Calculated properties

Sc8C3O (space group #166), neutral C interstitial, 48-atom supercell, elemental reference states | DFT (PBEsol) | ΔEf -1.4 eV